First-principles data

| Crystal | Symmetry | Method | Result |
|---|---|---|---|
| Cl2Ga2I6Pt | C2/m | r²SCAN+rVV10 | average volume of platinum atoms by Bader partitioning 23.4 Å³; average volume of gallium atoms by Bader partitioning 14.2 Å³; average volume of iodine atoms by Bader partitioning 44.5 Å³; average volume of chlorine atoms by Bader partitioning 35.6 Å³ |
| In2O16Rb2Te6 | P-1 | r²SCAN | average volume of rubidium atoms by Bader partitioning 27.7 Å³; average volume of indium atoms by Bader partitioning 11.6 Å³; average volume of tellurium atoms by Bader partitioning 18.7 Å³; average volume of oxygen atoms by Bader partitioning 16.4 Å³ |